According to LAK on r²SCAN geometries, a Ga atom (bonded to 4 O; 3.91 Å from the defect) at interstitial H (charge +1; as a hydroxyl; nearest metals Ga at 2.5 Å, Ga at 2.5 Å, In at 2.8 Å, In at 2.8 Å and Ga at 3.2 Å) in InGaZnO4 in the amorphous state (remark: such values missed their lab check; a learned potential made the glass; includes a lasting rearrangement of the glass) has a C_Q(⁷¹Ga) of 13.3 MHz.

At the HSE06 on r²SCAN geometries level, a Ga atom (with a share of the trapped electrons; neighbours O at 1.89, 1.93 and 1.96 Å; nearest metal Ga at 2.44 Å; 1.55 Å from the defect) at an O vacancy (charge 0; the missing O was bonded to 2 Ga and 1 Zn; nearest metals Ga at 1.6 Å, Ga at 1.9 Å, Zn at 2.6 Å, Ga at 3.0 Å and Ga at 3.1 Å) in amorphous In-Ga-Zn oxide (In:Ga:Zn = 1:2:1) (remark: such values missed their lab check; a learned potential made the glass; the sign means little, as η is near 1) shows a C_Q(⁷¹Ga) of -21.6 MHz and an EFG asymmetry parameter η of 0.90.

According to HSE06 on r²SCAN geometries, a Ga atom (bonded to 5 O; 3.95 Å from the defect) at an O vacancy holding one H (charge -1; as H on metal; the missing O was bonded to 2 In and 1 Ga; nearest metals Ga at 1.7 Å, In at 1.8 Å, In at 2.2 Å, Ga at 3.1 Å and Ga at 3.4 Å) in In-Ga-Zn oxide (amorphous, 3:2:1 metal atomic ratio) (remark: such values missed their lab check; a learned potential made the glass; it may ionize in a larger cell; metals trap two of the electrons, and in HSE06 such forms are almost never as stable as charge +1) has a C_Q(⁷¹Ga) of 18.4 MHz.

According to DFT-r2SCAN, a Ga atom (bonded to 5 O; 3.94 Å from the defect) at an O vacancy holding one H (charge +1; as H on metal; the missing O was bonded to 1 In and 2 Ga; nearest metals Ga at 1.9 Å, In at 2.2 Å, Ga at 2.3 Å, Ga at 3.1 Å and Ga at 3.7 Å) in a-InGaO (In:Ga = 1:2) (remark: such values missed their lab check; a learned potential made the glass) has a C_Q(⁷¹Ga) of 16.6 MHz and an EFG asymmetry parameter η of 0.40.

At the LAK on r²SCAN geometries level, a Ga atom (bonded to 5 O; 3.81 Å from the defect) at interstitial H (charge -1; as H on metal; nearest metals In at 1.7 Å, Zn at 2.7 Å, Zn at 2.9 Å, Ga at 3.3 Å and Ga at 3.8 Å) in amorphous In-Ga-Zn oxide (In:Ga:Zn = 2:3:1) (remark: such values missed their lab check; a learned potential made the glass; usually not the lowest form at this charge; includes a lasting rearrangement of the glass) shows a C_Q(⁷¹Ga) of 7.1 MHz.

At the DFT-r2SCAN level, a Ga atom (bonded to 4 O; 3.38 Å from the defect) at interstitial H (charge +1; as a hydroxyl; nearest metals Ga at 2.4 Å, Zn at 2.7 Å, Ga at 2.8 Å, Zn at 2.8 Å and Ga at 3.4 Å) in a-GaZnO (Ga:Zn = 1:1) (remark: such values missed their lab check; a learned potential made the glass) shows a C_Q(⁷¹Ga) of 21.2 MHz and an EFG asymmetry parameter η of 0.57.

At the LAK on r²SCAN geometries level, a Ga atom (with a share of the trapped electrons; neighbours O at 1.90, 1.94 and 1.96 Å; nearest metal Ga at 2.45 Å; 2.54 Å from the defect) at interstitial H (charge -1; as a hydroxyl; nearest metals Ga at 2.4 Å, Ga at 2.5 Å, Ga at 2.7 Å, Ga at 2.9 Å and Ga at 3.2 Å) in Ga2O3 in the amorphous state (remark: such values missed their lab check; a learned potential made the glass; metals trap two of the electrons; includes a lasting rearrangement of the glass) shows a C_Q(⁷¹Ga) of -24.9 MHz and an EFG asymmetry parameter η of 0.80.

At the DFT-r2SCAN level, a Ga atom (bonded to 4 O; 3.35 Å from the defect) at interstitial H (charge +1; as a hydroxyl; nearest metals Ga at 2.5 Å, Ga at 2.6 Å, Ga at 2.7 Å, Zn at 2.9 Å and Ga at 2.9 Å) in a-GaZnO (Ga:Zn = 2:1) (remark: such values missed their lab check; a learned potential made the glass; includes a lasting rearrangement of the glass) shows a C_Q(⁷¹Ga) of 18.7 MHz and an EFG asymmetry parameter η of 0.76.

At the HSE06 on r²SCAN geometries level, a Ga atom (bonded to 5 O; 3.84 Å from the defect) at an O vacancy (charge 0; the missing O was bonded to 1 Ga and 2 Zn; nearest metals Zn at 1.5 Å, Ga at 1.7 Å, Zn at 1.9 Å, Ga at 3.2 Å and In at 3.6 Å) in In-Ga-Zn oxide (amorphous, 1:4:1 metal atomic ratio) (remark: such values missed their lab check; a learned potential made the glass; includes a lasting rearrangement of the glass) shows a C_Q(⁷¹Ga) of -11.1 MHz.

At the LAK on r²SCAN geometries level, a Ga atom (neighbours O at 1.86, 1.90 and 1.91 Å; H at 1.54 Å; nearest metal Zn at 3.09 Å; 1.54 Å from the defect) at interstitial H (charge -1; as H on metal; nearest metals Ga at 1.5 Å, Ga at 2.7 Å, Ga at 2.8 Å, Ga at 3.2 Å and Zn at 3.4 Å) in a-GaZnO (Ga:Zn = 5:1) (remark: such values missed their lab check; a learned potential made the glass; usually not the lowest form at this charge) shows a C_Q(⁷¹Ga) of -27.7 MHz and an EFG asymmetry parameter η of 0.47.

According to HSE06 on r²SCAN geometries, a Ga atom (bonded to 4 O; 3.12 Å from the defect) at an O vacancy holding two H (charge +2; as one H on metal and a hydroxyl; the missing O was bonded to 1 Ga and 3 Zn; nearest metals Zn at 1.8 Å, Zn at 1.9 Å, Ga at 2.2 Å, Zn at 2.9 Å and Ga at 3.3 Å) in In-Ga-Zn oxide (amorphous, 1:3:2 metal atomic ratio) (remark: such values missed their lab check; a learned potential made the glass) has a C_Q(⁷¹Ga) of 11.6 MHz.

According to DFT-r2SCAN, a Ga atom (bonded to 4 O at 1.82 to 1.88 Å) in In-Ga-Zn oxide (amorphous, 3:1:1 metal atomic ratio) (no defects, quench #6) (remark: such values missed their lab check; a learned potential made the glass) has a C_Q(⁷¹Ga) of -10.8 MHz and an EFG asymmetry parameter η of 0.78.

At the DFT-r2SCAN level, a Ga atom (bonded to 4 O at 1.79 to 1.95 Å) in a-InGaO (In:Ga = 2:1) (no defects, quench #7) (remark: such values missed their lab check; a learned potential made the glass) shows a C_Q(⁷¹Ga) of 24.8 MHz and an EFG asymmetry parameter η of 0.22.

According to DFT-r2SCAN, a Ga atom (bonded to 4 O at 1.80 to 1.87 Å) in a-GaZnO (Ga:Zn = 1:2) (no defects, quench #7) (remark: such values missed their lab check; a learned potential made the glass) has a C_Q(⁷¹Ga) of 14.7 MHz and an EFG asymmetry parameter η of 0.67.

At the LAK on r²SCAN geometries level, a Ga atom (bonded to 4 O; 3.85 Å from the defect) at interstitial H (charge -1; as H on metal; nearest metals Zn at 1.6 Å, Zn at 1.7 Å, In at 3.1 Å, In at 3.4 Å and Zn at 3.4 Å) in In-Ga-Zn oxide (amorphous, 5:1:6 metal atomic ratio) (remark: such values missed their lab check; a learned potential made the glass; usually not the lowest form at this charge; includes a lasting rearrangement of the glass; the sign means little, as η is near 1) shows a C_Q(⁷¹Ga) of -13.9 MHz.

At the HSE06 on r²SCAN geometries level, a Ga atom (neighbours O at 1.83, 1.84, 1.91 and 1.97 Å; nearest metal Ga at 3.17 Å; 2.04 Å from the defect) at an O vacancy (charge +2; the missing O was bonded to 3 In and 1 Ga; nearest metals Ga at 2.0 Å, In at 2.3 Å, In at 2.7 Å, In at 2.8 Å and In at 3.1 Å) in a-InGaO (In:Ga = 3:1) (remark: such values missed their lab check; a learned potential made the glass) shows a C_Q(⁷¹Ga) of 23.5 MHz and an EFG asymmetry parameter η of 0.55.

At the LAK on r²SCAN geometries level, a Ga atom (bonded to 4 O; 3.49 Å from the defect) at an O vacancy (charge 0; the missing O was bonded to 3 Zn; nearest metals Zn at 1.6 Å, Zn at 1.7 Å, Zn at 2.1 Å, Zn at 3.0 Å and Zn at 3.0 Å) in In-Ga-Zn oxide (amorphous, 1:1:4 metal atomic ratio) (remark: such values missed their lab check; a learned potential made the glass) shows a C_Q(⁷¹Ga) of -12.1 MHz.

According to LAK on r²SCAN geometries, a Ga atom (bonded to 4 O and 1 H; to 4 O without the defect; 1.80 Å from the defect) at an O vacancy with two H 4.0 and 5.8 Å away (charge +2; as one H on metal and a hydroxyl; the missing O was bonded to 3 Ga; the metals nearest to the vacant site are Ga at 2.1 Å, Ga at 2.2 Å, Ga at 2.6 Å, Ga at 2.8 Å and Ga at 3.0 Å) in a-InGaO (In:Ga = 1:5) (remark: such values missed their lab check; a learned potential made the glass; includes a lasting rearrangement of the glass) has a C_Q(⁷¹Ga) of -17.1 MHz.

According to HSE06 on r²SCAN geometries, a Ga atom (with a share of the trapped electrons; neighbours O at 1.84, 1.87 and 1.90 Å; nearest metal In at 2.65 Å; 1.56 Å from the defect) at an O vacancy with one H 2.6 Å away (charge -1; as H on metal; the missing O was bonded to 1 In, 1 Ga and 2 Zn; the metals nearest to the vacant site are Ga at 1.6 Å, In at 1.7 Å, Zn at 2.2 Å, Zn at 2.3 Å and Zn at 3.6 Å) in In-Ga-Zn oxide (amorphous, 2:1:1 metal atomic ratio) (remark: such values missed their lab check; a learned potential made the glass; metals trap two of the electrons, and in HSE06 such forms are almost never as stable as charge +1) has a C_Q(⁷¹Ga) of 15.6 MHz and an EFG asymmetry parameter η of 0.70.

At the HSE06 on r²SCAN geometries level, a Ga atom (bonded to 5 O; 3.17 Å from the defect) at interstitial H (charge -1; as H on metal; nearest metals Ga at 1.5 Å, In at 2.3 Å, Ga at 3.2 Å, In at 3.3 Å and Ga at 3.3 Å) in a-InGaO (In:Ga = 1:1) (remark: such values missed their lab check; a learned potential made the glass; usually not the lowest form at this charge) shows a C_Q(⁷¹Ga) of -19.8 MHz.